Computed values

Formula & Space group & Case & Theory & Remark & Lowest optical phonon at the zone centre (negative if imaginary) [cm⁻¹] \\
\hline
SrRuCdH$_6$ & R3m, no. 160 & - & PBE0 & - & 99.04 \\
Ba$_2$Sr$_3$Pd & Immm, no. 71 & -1.6% biaxial strain in the (001) plane & PET-OMAD-S (machine-learned potential) & - & 28.61 \\
cubic strontium hafnium oxide & - & at 10 GPa & GGA-PBEsol & doubtful: two programs disagree under PBEsol & -42.99 \\
Nb$_3$Ni$_2$ & I4/mmm, no. 139 & on the lattice of Nb3Pd2 & r²SCAN & - & 83.78 \\
ordered ZnS$_{0.5}$Te$_{0.5}$ & P3m1, no. 156 & +2.4% biaxial strain in the (11-20) plane, other dimensions held & GGA-PBEsol & - & 29.25 \\
Zr$_3$MoAu$_2$ & P4/mmm, no. 123 & - & PET-OMat-S (machine-learned potential) & - & 44.31 \\
TiTe$_3$ (titanium tritelluride) & P2$_1$/m, no. 11 & at 8 GPa & rVV10 & - & 44.22 \\
ordered Cd$_{0.6}$Hg$_{0.4}$Se & R3m, no. 160 & - & r²SCAN & - & 17.94 \\
Ti$_2$WNi & P4/mmm, no. 123 & - & r²SCAN & - & 149.1 \\
InTeS & Cmcm, no. 63 & at 4.5 GPa & PET-OMAD-S (machine-learned potential) & - & 38.66 \\
CoZnSn2O6 & R3 & - & SevenNet-l3i5 (machine-learned potential) & - & 101.9 \\
cubic antiperovskite Ni$_3$InC & - & - & SevenNet-l3i5 (machine-learned potential) & - & -29.93 \\
ordered Sc$_3$Al$_{0.5}$Ga$_{0.5}$Si$_2$ & C2/m, no. 12 & +0.8% biaxial strain in the (001) plane & GGA-PBEsol & - & 98.25 \\
ZnSb2Te & R3m & - & rVV10 & - & 32.73 \\
Cu$_3$AgCl$_4$ & I-42m, no. 121 & -1.6% biaxial strain in the (001) plane & HSE06 & - & 34.17 \\
SrCuBiF & P4/nmm, no. 129 & - & PET-MAD-S 1.6 (machine-learned potential) & - & 46.44 \\